Calculated properties

oxygen vacancy near the a-Y2O3/a-SiO2 interface, 3.0 Å from interface 1 in a-SiO2, coordinated by 2 Si; HSE06 hybrid DFT (remark: one site in one model; shallow levels aren't counted; a nearby site is lower; a lower state of another sort isn't counted; includes a wider rearrangement of the stack); equilibrium trap charge state with EF at Ev of a-Y2O3: 2 e; defect charge state with the Fermi level at the conduction band edge of amorphous Y2O3: 0.00 e